First-principles data

At the r2SCAN meta-GGA level, maslovite (BiPtTe) (cell and coordinates from the r²SCAN meta-GGA) (remark: without dispersion, so weakly bound layers or chains may lie too far apart) shows a product of bulk resistivity and electron mean free path, ρ₀λ, for constant mean free path of 19.5 ×10⁻¹⁶ Ω m².
At the HSE06 on r2SCAN geometries level, the (1,3) single Shockley-type stacking fault on (0001) in carborundum (SiC) (P63mc, hexagonal) (4H, Zhdanov sequence along the outward normal of the Si face) shows an electron potential-energy step across the fault, towards the cation face of -0.002 eV.
According to HSE06 hybrid DFT, the B_Si–V_O pair in zircon-type hafnium(IV) silicate (ground-state configuration in each charge state) (remark: not checked against measurements) has an Ω_rel for q = +1 with EF at the valence-band maximum of -4.7 Å^3, an Ω_rel for q = +1 with EF at the conduction-band minimum of -0.8 Å^3, a ∂E^f/∂ε_biax, (001) plane, tensile ε > 0, q = +1, EF = VBM of 32 meV/%, a strain sensitivity of the defect formation energy under [100] uniaxial tensile stress, signed minimum over orientations (q = +1, Fermi level at VBM) of -41 meV/% and a maximum strain derivative of the defect formation energy over orientations, uniaxial tension along [100], charge state +1, Fermi level at the VBM of 71 meV/%.
At the ωB97X-D3(BJ) level, gaseous MoH2Cl (name: chlorodihydridomolybdenum) shows a harm. freq. (mode 1/6, ascending) of 323 cm^-1, a harm. freq. (mode 2/6, ascending) of 395 cm^-1, a harm. freq. (mode 3/6, ascending) of 414 cm^-1, a harm. freq. (mode 4/6, ascending) of 584 cm^-1, a harm. freq. (mode 5/6, ascending) of 1917 cm^-1 and a harm. freq. (mode 6/6, ascending) of 1948 cm^-1.
According to RPBE + dilute-defect thermodynamics with r2SCAN vibrations, Ru vacancy in RuAl (Pm-3m) (remark: the same calculation in r2SCAN missed its lab check on diffusion in compounds; uses lower magnetic states in which it wasn't relaxed) has a log10 ceq (per lattice site) at 400 °C, stoichiometric composition of -9.9, a log10 of the equilibrium defect concentration per lattice site at 400 °C with 0.2 at.% excess Al of -7.5 and a log10 of the equilibrium defect concentration per lattice site at 400 °C with 0.2 at.% excess Ru of -12.2.
According to LC-ωPBE-D3(BJ)/SMD//B3LYP-D4, the aqueous cleavage of the Si-N bond of Si(OH)2F-NHSiH3 (a cluster model of silicon nitride) by acid hydrolysis with H3O⁺ (3 further explicit waters, etchant at 1 mol/L, associative path) (remark: this method missed its lab check) has a ΔG(separated reactants → reactant complex) at 25 °C of 36.8 kJ mol⁻¹, a Gibbs free energy of the first transition state (Si-O bond formation) relative to the separated reactants at 25 °C of 53.4 kJ mol⁻¹, a G_rel of the 1st intermediate (adduct, T = 25 °C, referenced to separated reactants) of 23.4 kJ mol⁻¹, a Gibbs free energy of the second transition state (H transfer) relative to the separated reactants at 25 °C of 18.3 kJ mol⁻¹, a ΔG(IM2) relative to isolated reactants (adduct, T = 25 °C) of 13.1 kJ mol⁻¹ and a ΔG‡ for Si-N bond cleavage via TS3 measured from the separated reactants at 25 °C of 36.5 kJ mol⁻¹.
According to r2SCAN meta-GGA, the F_O–N_O pair in rutile germanium(IV) oxide (ground-state configuration in each charge state) (remark: not checked against measurements) has an Ω_rel for q = +1 with EF at the valence-band maximum of 3.7 Å^3 and an Ω_rel for q = +1 with EF at the conduction-band minimum of 11.9 Å^3.
At the r2SCAN meta-GGA level, an O atom (bonded to 2 Ga and 1 Zn; 3.86 Å from the defect) at an O vacancy (charge +2; the missing O was bonded to 2 Ga and 2 Zn; nearest metals Ga at 2.2 Å, Ga at 2.4 Å, Zn at 2.5 Å, Zn at 2.7 Å and Ga at 3.0 Å) in amorphous Ga-Zn oxide (Ga:Zn = 5:1) (remark: not checked against measurements; a learned potential made the glass; includes a lasting rearrangement of the glass; without the cell's charged background, about 0.2 eV higher per unit of positive charge; with the core hole its sign may differ) shows an O 1s BE shift (initial state only) vs. mean O BE of the defect-free film of 0.37 eV and an initial-state oxygen 1s core-electron binding energy minus that of the same atom without the defect of 0.13 eV.